Calculated properties

At the PBEsol+DMFT level, Cr2GaC (space group R3m) shows a maximum long-time d-shell magnetic moment in the paramagnetic phase of 0.297 μ_B, a largest equal-time local magnetic moment of any d shell of 1.928 μ_B and a quasiparticle mass enhancement factor m*/m<sub>b</sub> of 1.314.
At the MGGAC level, the TiPtAuCu(1 0 0) surface (space group I-4m2, tetragonal) (5.8 Å thick) shows a vacuum work function of 4.88 eV.
At the r2SCAN+D3(BJ) level, substitutional copper on the zinc site in Zn<sub>4</sub>B<sub>6</sub>O<sub>13</sub> (space group I-43m, cubic) (sublattice concentration 1/8) (remark: doubtful: the run may have ended in a false, metastable or unconverged electronic or spin state) shows a calculated width of the largest electronic gap close to E<sub>F</sub> of 3.063 eV and a calculated E<sub>gap</sub> (HOMO-LUMO) of 0.000 eV. As measured, undoped Zn4B6O13 (I-43m) has a band gap of 5.8 eV.
At the r²SCAN level, the (110) surface of MgY2Sc (space group P4/mmm) (7.4 Å film) shows an E<sub>surf</sub> of 1.05 J m-2.
At the r2SCAN+rVV10 level, CaSb<sub>2</sub>F<sub>12</sub> (space group P-1, triclinic) shows a conduction-band effective mass of 0.84 m_e.
At the TM level, substitutional chromium on the tantalum site in cubic double perovskite strontium aluminum tantalate (sublattice concentration 1/4) shows a cell spin magnetic moment of 1 μ_B and a maximum spin magnetic moment on a single atom of 1.126 μ_B.
According to HSE, Si substituting for Sb in Hf2CSb (space group R-3m) (1 in 7) has an energy of substitution of 0.36 eV.
At the r²SCAN level, substitutional sulfur on the oxygen site in KLi<sub>3</sub>Ta<sub>4</sub>O<sub>12</sub> (space group Im-3, cubic) (sublattice concentration 1/24) (remark: doubtful: it includes the strain energy of another functional's geometry) shows an energy of substitution of 4.52 eV.
According to GGA-PBEsol, Ga substituting for Al (next to 8 Ni) in Ni3CuAl4 (space group Pmmm) (1 in 16) has a D(E) averaged from about 0.4 eV below to about 0.4 eV above E<sub>F</sub> of 0.339 states/eV per atom.
According to WC, the PdZnF<sub>6</sub>(11-20) surface (space group R-3, rhombohedral) (5.0 Å thick) has an E<sub>vac</sub> − E<sub>CBM</sub> of 7.14 eV.
According to r²SCAN, the NiV<sub>2</sub>S<sub>4</sub>(0 1 0) surface (space group C2/m, monoclinic) (6.3 Å thick) has a D(E) averaged from about 0.2 eV below to about 0.2 eV above E<sub>F</sub> of 0.800 states/eV per atom.
At the HSE level, a neutral Ni vacancy (13-fold site) in Ni6Zn2Ge (space group P-62m) (27-atom cell) shows a D(E) averaged from about 0.4 eV below to about 0.4 eV above E<sub>F</sub> of 0.439 states/eV per atom.
According to r²SCAN, the TiCo<sub>2</sub>Al(1 0 0) surface (space group Imm2, orthorhombic) (9.2 Å thick) (remark: doubtful: it includes the strain energy of another functional's geometry) has an E<sub>surf</sub> of 2.62 J m-2.
At the r²SCAN level, the pyrite-type lead dioxide(0 0 1) surface (8.1 Å thick) shows an E<sub>vac</sub> − E<sub>CBM</sub> of 7.07 eV.
At the MVS level, Ag5Sn (space group R32) shows a D(E) averaged from about 0.4 eV below to about 0.4 eV above E<sub>F</sub> of 0.272 states/eV per atom.
According to r2SCAN+rVV10, the Fe<sub>2</sub>Al(1 1 0) surface (space group I4<sub>1</sub>/amd, tetragonal) (5.0 Å thick) has a magnetization M of 1.81 μ_B/atom.
At the GAM level, a neutral As-on-In antisite (site 4 of 6) in In6P3AsSb2 (space group Pm) (24-atom cell, from the pure elements) (remark: doubtful: it includes the strain energy of another functional's geometry) shows an E<sub>f</sub> of 1.21 eV.
According to r2SCAN+rVV10, substitutional cobalt on the copper site in Cu<sub>2</sub>Al<sub>2</sub>S<sub>3</sub>Se (space group C2, monoclinic) (sublattice concentration 1/8) has a cell spin magnetic moment of 2 μ_B and a maximum spin magnetic moment on a single atom of 1.777 μ_B.
According to r²SCAN, Ga2Al2PAs3 (space group Pmm2) has a Debye temperature (elastic) of 398.1 K.
According to HSEsol, the MgLaRhGe<sub>2</sub>(1 0 0) surface (space group I-4m2, tetragonal) (12.5 Å thick) (remark: doubtful: it includes the strain energy of another functional's geometry) has an E<sub>surf</sub> of 1.48 J m-2.
At the GGA-PBEsol level, the Cs<sub>2</sub>HfCl<sub>4</sub>Br<sub>2</sub>(1 0 0) surface (space group C2/m, monoclinic) (12.7 Å thick) shows an E<sub>vac</sub> − E<sub>CBM</sub> of 2.39 eV.
According to PBEsol+U, substitutional lanthanum on the terbium site in TbB<sub>6</sub> (terbium hexaboride) (space group Pm-3m, cubic) (sublattice concentration 1/4) (remark: doubtful: the cells may be in different spin or electronic states, so their differences needn't come from the stated change) has a D(E) averaged from about 0.4 eV below to about 0.4 eV above E<sub>F</sub> of 0.136 states/eV per atom, a spin polarization near the Fermi level of -8.21 %, a cell spin magnetic moment of 18.37 μ_B and a maximum spin magnetic moment on a single atom of 5.926 μ_B.
According to GGA-PBEsol, substitutional nickel on the germanium site in α-cristobalite germanium dioxide (space group P4<sub>1</sub>2<sub>1</sub>2, tetragonal) (sublattice concentration 1/8) has a calculated E<sub>gap</sub> (HOMO-LUMO) of 0.418 eV.
At the PBEsol+D3(BJ) level, a neutral strontium-on-barium antisite defect in Ba<sub>2</sub>SrNBi (space group P4/mmm, tetragonal) (30-atom supercell, elemental reference states) (remark: doubtful: it includes the strain energy of another functional's geometry) shows an E<sub>f</sub> of -0.03 eV.